According to RPBE, F in an interstitial position (F_i) in CuAl [C2/m] (with off-site displacement of a single Cu atom, 125° between the a and c axes) (remark: not checked against measurements; a lower pair with a displaced host atom isn't counted) has a formation energy above that of the most favorable F site, at the Cu-rich extreme where the formation energy of a native defect falls to zero of 0.12 eV, a formation energy above that of the most favorable F site, at the Al-rich extreme where the formation energy of a native defect falls to zero of 0.52 eV and an E_f − E_f,min for F sites at mid-range chemical potentials of 0.32 eV.